Computed values

When a surface Cu atom (bonded to 9 Cu, and to Se of the adsorbate; 0.1 Å above the adsorbate-free surface's top heavy atom) beside intact adsorbed H2Se on pristine Cu(111) (surface concentration Γ = 1.14 nm⁻²) is calculated with RPBE ΔSCF on r²SCAN+rVV10 geometries (remark: its lab check passed, but had no case like this), the binding energy Eb of the copper 2p3/2 level with respect to the Fermi energy after calibration to one experimental line is 932.79 eV and the Cu 2p3/2 binding energy shift relative to the substrate peak is -0.02 eV.